First-principles data

When the reaction O-H* + SiMe3(NMe2) → O-SiMe3* + HNMe2 (first ligand exchange) on α-quartz SiO2(0001) with 9.7 geminal silanols per nm² (1.44 nm² surface cell) is calculated with ωB97M-V//r2SCAN+rVV10 with a CCSD(T) cluster correction (remark: not checked against measurements), the adsorption energy prior to reaction, negative for binding is -0.70 eV, the energy of reaction between isolated reactants and isolated products is -0.87 eV, the product-complex energy relative to the separated reactants (products adsorbed, not yet desorbed) is -1.23 eV and the energy of desorption of the gaseous product is 0.36 eV.
We ran r2SCAN+rVV10 on the reaction Ge2H6(g) + H* → GeH3* + GeH4(g) (exchange with a surface group; the molecule's Ge atom gives one of its own H atoms to the leaving group, and takes the surface's) at a surface Si atom on Si(001)-(2×1)-H surface with the in-plane lattice strained −1.5% from its unstrained value (2.29 nm² surface cell) (remark: not checked against measurements) and found that its adsorption energy prior to reaction, negative for binding is -0.32 eV, its energy of reaction between isolated reactants and isolated products is -0.14 eV, its product-complex energy relative to the separated reactants (products adsorbed, not yet desorbed) is -0.29 eV and its energy of desorption of the gaseous product is 0.15 eV.